First-principles data

Pt₃RhCoLa in Imma
functional: DFT-PBEsol
remark: not the ground state
density of states within about 0.4 eV of the Fermi level: 1.040 states/eV per atom
spin polarisation near the Fermi level: -23.99 %
shear modulus (Hill average): 76.05 GPa
Young's modulus (Hill average): 200.3 GPa
largest spin moment on one atom: 1.248 μB
energy of mixing from LaRh2Pt3 and LaCo2Pt3 in the Cmmm structure: 16.10 meV/atom

ordered In₀.₅Ga₂.₅NAs₂ in Pm
functional: BEEF-vdW
calculated gap between filled and empty levels: 0.000 eV

MoZn3 in Pm-3m, (111) surface, 4.4 Å film
functional: PBEsol+DMFT
largest lasting moment of a d shell in the paramagnet: 0.833 μB
largest instantaneous moment of a d shell: 2.017 μB
mass enhancement of the quasiparticles: 1.490

ordered Cd₀.₂Zn₀.₈O in I4̄, (100) slab, 11.0 Å film
functional: WC
remark: doubtful: it includes the strain energy of another functional's geometry
surface energy: 1.62 J/m²

Ga₅Ti₃ in Pmmm
functional: DFT-r2SCAN
lattice constant a: 3.832 Å
lattice constant b: 3.994 Å
lattice constant c: 8.074 Å

Cs2MgCl4 in I4/mmm, (100) surface, 5.1 Å film
functional: DFT-r2SCAN
ionization energy: 6.09 eV

TiCuGe in I4/mmm
functional: SevenNet-0 (machine-learned potential)
bulk modulus: 108 GPa

Ni₅Pt₇ in P2/m, point defect V_Pt⁰ (next to 5 Ni and 7 Pt), 24-atom cell
functional: DFT-HSE06
remark: doubtful: the cells may be in different spin or electronic states, so their differences needn't come from the stated change
density of states within about 0.4 eV of the Fermi level: 0.343 states/eV per atom
spin polarisation near the Fermi level: -10.80 %
net spin moment of the cell: 16.07 μB
largest spin moment on one atom: 1.404 μB

CdAuRbS₂ in Pcca, (001) slab, 3.5 Å film
functional: DFT-r2SCAN
electron affinity: 3.04 eV

B2 RhGa in Pm-3m, neutral Rh-on-Ga antisite, 32-atom cell
functional: DFT-r2SCAN
mean outward shift of the defect site's first shell of neighbours: 0.082 Å
largest shift of a host atom: 0.094 Å

Al₂CuAgS₄ in I4̄2m, point defect Ga_Al, 1 in 8
functional: DFT-HSE06
calculated widest gap near the Fermi level: 2.406 eV
calculated gap between filled and empty levels: 2.406 eV

ordered In₀.₈Al₀.₂As₀.₁P₀.₁Sb₀.₈ in C222
functional: DFT-HSE06
density: 5.303 g/cm³
mean distance to the nearest neighbour: 2.719 Å
lattice constant a: 6.357 Å
lattice constant b: 31.81 Å
lattice constant c: 6.357 Å
mean distance from P to its 4 nearest neighbours: 2.619 Å

Sn₃Ge₄Si₅ in Pm, point defect C_Ge (next to 2 Ge and 2 Si), 1 in 8
functional: DFT-PBEsol
substitution energy: 2.76 eV

ZrMg in P4/nmm, (110) slab, 10.8 Å film
functional: r²SCAN+SOC
density of states within about 0.2 eV of the Fermi level: 1.042 states/eV per atom

NaCdAs in F-43m
functional: DFT-PBEsol
formation energy: -0.32 eV per atom

Al₂CuIr in Fm3̄m
functional: AM05
density of states within about 0.4 eV of the Fermi level: 0.374 states/eV per atom